Calculated properties

Crystal	Space group	Case	Theory	Lowest optical phonon frequency at Γ (imaginary shown as negative) [cm^-1]
Zn$_2$Ge$_2$P$_2$SbAs	P1, #1	+2.4% biaxial strain in the (001) plane	MACE-MPA-0+D3(BJ) (machine-learned potential)	67.52